Simulation summary

Within hybrid DFT (HSE06), the (11-20) surface of HfPo in P63/mmc (5.6 Å film) is found to have a work function of 3.60 eV.